| crystal | symmetry | expt. | method | calculated band gap [eV] |
|---|---|---|---|---|
| B5Sc2Ti | Cmcm, No. 63 | - | DFT (r2SCAN) | 0.0 |
| C3SiTa2 | R3m, No. 160 | - | DFT (r2SCAN) | 0.0 |
| Al3Lu3O12Ti2 | Ia-3d, No. 230 | - | hybrid DFT (HSE06) | 2.9 |
| S3Si2 | R-3, No. 148 | - | hybrid DFT (HSE06) | 3.3 |
| Zn3BeTe4 | P63mc | - | HSE06 with spin-orbit coupling | 2.3 |
| AlCaN3Si | Cc, No. 9 | AlCaN3Si (orthorhombic, Cmc21): band gap = 4.91 eV | hybrid DFT (HSE06) | 4.7 |
| Al2MgO4 spinel | - | - | hybrid DFT (HSE06) | 7.2 |
| Ba40Bi15O16Zr | I4/mmm, No. 139 | - | r²SCAN+rVV10 | 0.2 |